Simulation summary

the reaction Ru(cymene)(tmm)* → Ru(cyclo[C(CH(CH3)2)CHCHC(CH2)CHCH])(tmm)* + H* on Ru(0001) precovered with 10.1 H per nm², 1.59 nm² cell, cymene: p-cymene, tmm: trimethylenemethane; harmonic transition-state theory on optB88-vdW//rev-vdW-DF2 (remark: the same calculation in rev-vdW-DF2 missed its lab check on clean surfaces' barriers; the search may have missed a lower arrangement of the layer; may be too fast, as any rise to the separated fragments isn't counted); decadic logarithm of the forward rate coefficient in s⁻¹ at 200 °C 10.1; decadic logarithm of the forward rate coefficient in s⁻¹ at 300 °C 10.6; decadic logarithm of the forward rate coefficient in s⁻¹ at 400 °C 11.0
the reaction CH3CH2OH* → CH2CH2OH* + H* on Rh(111) precovered with 3.0 PF3 per nm², 1.01 nm² cell; harmonic transition-state theory on RPBE//rev-vdW-DF2 (remark: the reactant is unbound in this method, so this means little); decadic logarithm of the forward rate coefficient in s⁻¹ at 200 °C 4.0; decadic logarithm of the forward rate coefficient in s⁻¹ at 300 °C 5.5; decadic logarithm of the forward rate coefficient in s⁻¹ at 400 °C 6.5
Langmuir–Hinshelwood step Ir(acac)2* + O* → Ir(acac)* + CH3C(O)2CHC(CH3)O* over Ir(100), acac: acetylacetonate; harmonic transition-state theory on rev-vdW-DF2 (remark: this method missed its lab check on barriers; the saddle is only one stage's, and another may be higher; the barrier may be too low, as DFT didn't follow the whole path; the barrier may be far too high, as the path may not begin at the reactant's lowest pose; DFT didn't follow the whole path; the saddle is mainly another motion than the bond's breaking); lg(kf/s⁻¹) at 200 °C, site-normalised, unit coverages -1.6; lg(kf/s⁻¹) at 300 °C, site-normalised, unit coverages 0.8; lg(kf/s⁻¹) at 400 °C, site-normalised, unit coverages 2.6; log10 of the backward rate constant in site⁻¹ s⁻¹ at 300 °C and unit coverages 2.6